DFT results

Within DFT (PBEsol), orthorhombic Fe2NiB2 in Immm is found to have an average distance from Ni to its 4 nearest neighbors of 1.997 Å. monoclinic HfNbNiGe2 in C2/m was studied in r2SCAN meta-GGA, where its average distance from Ni to its 4 nearest neighbors equals 2.331 Å.